Computed values

1. gas-phase reaction Al(CH3)I2 → Al(CH3)I + I: a collision-limit estimate on ωB97M-V//PBE0-D3(BJ) with Lindemann falloff (remark: not checked against measurements) log10 of an upper bound on the rate constant in s⁻¹ (300 °C, in 100 Pa of N2) -14.1
2. the gas-phase reaction BH2N(C(CH3)(NCH3))(CH3) → CH3NC(CH3)NCH2 + BH3: transition-state theory on CCSD(T)//PBE0-D3(BJ) with Lindemann falloff (remark: the same calculation in ωB97M-V missed its lab check on main-group rates; the saddle lies below the separated products) log10 of an upper bound on the rate constant in s⁻¹ (300 °C, in 100 Pa of N2) -4.6
3. gas-phase reaction CH2CNCCH → CHCNC + CH2: a collision-limit estimate on r2SCAN-D4//PBE0-D3(BJ) with Lindemann falloff (remark: not checked against measurements; the products need a change of spin) log10 of an upper bound on the rate constant in s⁻¹ (300 °C, in 100 Pa of N2) -18.6
4. gas-phase reaction Al(CH3)Br2 → Al(CH3)Br + Br: a collision-limit estimate on r2SCAN-D4//PBE0-D3(BJ) with Lindemann falloff (remark: not checked against measurements) log10 of an upper bound on the rate constant in s⁻¹ (300 °C, in 100 Pa of N2) -21.4
5. the gas-phase reaction CuF → Cu + F: a collision-limit estimate on CCSD(T)//PBE0-D3(BJ) with Lindemann falloff (remark: not checked against measurements; a large T1 diagnostic; the program warned about an electronic state) log10 of an upper bound on the rate constant in s⁻¹ (300 °C, in 100 Pa of N2) -30.0
6. gas-phase reaction CH3CH2N(CH3)CH3 → CH3CH2NCH3 + CH3: a collision-limit estimate on CCSD(T)//PBE0-D3(BJ) with Lindemann falloff (remark: not checked against measurements) log10 of an upper bound on the rate constant in s⁻¹ (300 °C, in 100 Pa of N2) -10.2